| formula | case | method | remark | standard deviation over sites of the formation energy (charge -1) [eV] |
|---|---|---|---|---|
| Cl on O's site in amorphous InGaZnO4 of low density (4.75 g/cm³) | Fermi level at the conduction band minimum, against ½Cl2 and ½O2 | HISS | a learned potential made the glass; not checked against measurements; some of its traps are shallow in r2SCAN, and may ionise in a larger cell | 0.53 |